Simulation summary

r²SCAN run on GaPO4 (I-4) finished: static permittivity = 4.5; vs experimental value: GaPO4 (alpha-quartz type, P3121): static permittivity 6.6 (single crystal, along c, 298 K, unclamped, at 1 kHz)